First-principles data

[LDA+U] ReMoO6 in Amm2, #38: DOS within ~0.2 eV of E_F = 0.162 states/eV per atom
[r²SCAN+rVV10] CrZrCN in R3m, #160, -1% biaxial strain in the (0001) plane (remark: not the ground state; doubtful): atomic volume = 10.7 Å³ per atom
[PBEsol] YGaO3 in R32, #155, R32 order with 57% unlike pairs: density ρ = 5.733 g/cm³, nearest-neighbor distance averaged over all atoms = 2.029 Å, a-axis lattice constant = 5.371 Å, lattice parameter c = 28.75 Å
[PBEsol] NbWO5 in Amm2, #38: E_f = -2.38 eV atom⁻¹
[HSE06] PbSe, two-dimensional structure: calculated minimum direct energy gap = 1.707 eV
[MACE-MPA-0 (machine-learned potential)] Y4Bi3Sb in Pm-3m, #221, +1.5% shear strain between [110] and [001]: strain energy per atom = 0.483 meV atom⁻¹, shear stress component = 0.328 GPa
[PET-MAD-S 1.6 (machine-learned potential)] Sn4S5Se2Te in Cm, #8: lowest optical phonon frequency at Γ (imaginary shown as negative) = 53.82 cm⁻¹
[MACE-MPA-0 (machine-learned potential)] TiP in Fm-3m, #225: longitudinal wave speed c_L in a polycrystal = 7.296 km/s, aggregate shear-wave velocity V_S = 4.522 km/s, θ_D from elastic constants = 602.4 K
[PBE] Re3Sb2S3 in P-62m, #189: DOS within ~0.2 eV of E_F = 0.589 states/eV per atom
[SevenNet-0+D3(BJ) (machine-learned potential)] Na2TaNbO6 in R3: lowest optical phonon frequency at Γ (imaginary shown as negative) = 70.07 cm⁻¹
[PBEsol] MnPtNi6 in Fm-3m, #225, +0.75% uniaxial strain along [001]: DOS within ~0.2 eV of E_F = 1.228 states/eV per atom, largest atomic spin magnetic moment = 3.430 μ_B, strain energy per atom = 0.330 meV atom⁻¹, longitudinal stress in uniaxial tension (+) or compression (−) = 1.300 GPa
[PBEsol] HfGe2Si3N8 in Cm, #8, +2.4% uniaxial strain along [001]: electron effective mass = 0.34 m₀